{"formula": "AuRbCl4", "sg": "C2/c, monoclinic", "case": "geometry optimized at the r²SCAN+rVV10 level", "xc": "r2SCANh", "computed smallest direct gap [eV]": 2.92}
{"formula": "antifluorite Mg2Si", "case": "geometry optimized with r2SCAN", "lab value": "smallest direct gap 2.27 eV (antifluorite, E0 transition at k = 0, tentative assignment, electroreflectance)", "xc": "HSE06", "computed smallest direct gap [eV]": 2.54}
{"formula": "V2NaO4", "sg": "C2/c, monoclinic", "xc": "SCAN", "computed smallest direct gap [eV]": 0.34}
{"formula": "Bi2Cs3Br9 perovskite", "lab value": "band gap 2.54 eV (undoped)", "xc": "HSE06+D3", "computed smallest direct gap [eV]": 3.15}
{"formula": "Mn2Mo3O8", "sg": "P63mc", "case": "on the r2SCAN+U structure", "xc": "HISS", "computed smallest direct gap [eV]": 3.29}
{"formula": "SnAu2K2S4", "sg": "P-1, triclinic", "case": "geometry optimized at the r²SCAN+rVV10 level", "xc": "r2SCANh", "computed smallest direct gap [eV]": 2.89}
{"formula": "CsYZnSe3", "sg": "Cmcm", "lab value": "band gap 2.29 eV (orthorhombic, single crystal, (001) face)", "xc": "revPBE", "computed smallest direct gap [eV]": 2.22}
{"formula": "orthorhombic SiS2", "xc": "PBEsol", "computed smallest direct gap [eV]": 2.93}
{"formula": "phase II CsNO3", "xc": "r2SCAN0", "computed smallest direct gap [eV]": 6.80}
{"formula": "vacancy-ordered double perovskite Cs2TeI6", "case": "geometry optimized at the r²SCAN+rVV10 level", "xc": "LC-ωPBE", "computed smallest direct gap [eV]": 5.86}
{"formula": "TlAsSe2", "sg": "P2_1/c, monoclinic", "case": "geometry optimized at the r²SCAN+rVV10 level", "xc": "B3LYP", "remark": "it relaxed far from the starting structure", "computed smallest direct gap [eV]": 1.90}
{"formula": "KH", "sg": "Fm-3m", "xc": "B3LYP", "computed smallest direct gap [eV]": 4.99}
{"formula": "M-type hexaferrite Fe12BaO19", "xc": "HSE06", "computed smallest direct gap [eV]": 3.15}
{"formula": "CdP4", "sg": "P2_1/c, monoclinic", "lab value": "band gap 1.15 eV (monoclinic, polycrystal, thermal gap from electrical measurements, resistivity and Hall constant)", "xc": "revPBE+D3", "computed smallest direct gap [eV]": 0.36}
{"formula": "SmBiW2O9", "sg": "Pnma", "xc": "BEEF-vdW", "remark": "4f levels left out", "computed smallest direct gap [eV]": 3.21}
{"formula": "Ta2Rb3AsS11", "sg": "Cc, monoclinic", "case": "geometry optimized at the r²SCAN+rVV10 level", "lab value": "optical gap 2.21 eV (powder, electronic absorption spectroscopy)", "xc": "LC-ωPBE", "computed smallest direct gap [eV]": 7.79}
{"formula": "CrOCl", "sg": "Pmmn, orthorhombic", "lab value": "band gap 2.8 eV (bulk)", "xc": "HSE06+D3", "computed smallest direct gap [eV]": 3.56}
{"formula": "AsI3", "sg": "R-3", "xc": "HSE06", "computed smallest direct gap [eV]": 3.19}
{"formula": "spinel Cr2MnS4", "xc": "PBE0", "computed smallest direct gap [eV]": 3.23}
{"formula": "Be4Si2O7(OH)2", "sg": "Cmc21", "xc": "r2SCAN0", "computed smallest direct gap [eV]": 9.21}
{"formula": "NaCl-type LiI", "lab value": "band gap 6.1 eV (rock salt, mostly low-temperature values)", "xc": "rVV10", "computed smallest direct gap [eV]": 4.14}
{"formula": "Sc2ZnS4 thiospinel", "lab value": "band gap 2.1 eV (spinel)", "xc": "PBE0", "computed smallest direct gap [eV]": 2.26}
{"formula": "cubic CsPbCl3", "sg": "Pm-3m", "xc": "r2SCAN+rVV10", "computed smallest direct gap [eV]": 2.31}
{"formula": "In2BP3O12", "sg": "P63/m", "case": "on the r2SCAN structure", "xc": "CAM-B3LYP", "computed smallest direct gap [eV]": 9.31}